Calculated properties

H-terminated Si(100)-(2×1) (one H per dimer atom), band of the rock of CH2 bonded to C and N (mixed with the rock of CH3 bonded to C; one mode per cell) at the reacting site after the step Si-H* + Hf(NEtMe)4 → Si-NEtMe* + HfH(NEtMe)3, 1.2 nm² cell | rev-vdW-DF2 (remark: not checked against measurements; the product may have lower forms) | infrared band strength per cell for out-of-plane polarisation 1.3 km/mol